Task: estimate the r²SCAN on r²SCAN+rVV10 geometries result for a surface Si atom (bonded to 3 O, and to C of the adsorbate; 1.2 Å below the adsorbate-free surface's top heavy atom) beside reacted 3-hexyne (inserted into a surface Si-O bond) on dried amorphous SiO2, with strained, exposed Si and 1.4 free OH per nm² (coverage 0.69 per nm²) (remark: one small patch, and a learned potential made the glass; the surface is metastable, as it has a lower form; other products may be lower).
Answer: ground-state QTAIM charge of Si 3.11 e and final-state Bader charge of Si, including the core-hole charge 2.94 e